Calculated properties

CoHf₃Ge₃ (space group No. 12) by r²SCAN -> closest Co–Ge contact distance 2.31 Å, smallest germanium–germanium separation d_min 2.57 Å, closest Hf–Ge contact distance 2.67 Å
TlAgPuBr6 (space group P-31c) by r²SCAN+U -> E_f -1.21 eV/atom
PtIrCaGe₂ (space group No. 119) by r²SCAN -> average Bader charge of Ca 1.43 e, average Bader charge of Ir -0.78 e, average Bader charge of Pt -0.85 e, average Bader charge of Ge 0.10 e
InBiCa₂O₆ (space group No. 148) by r²SCAN shifted to the HSE06 gap -> calculated optical absorption onset relative to Eg 0.31 eV, photon energy at which the direct absorption coefficient reaches 10 μm⁻¹ 3.19 eV, absorption coefficient at 589 nm from direct transitions 0.00 per μm, photovoltaic efficiency limit of a 0.5 μm film from direct optical transitions 7.7 %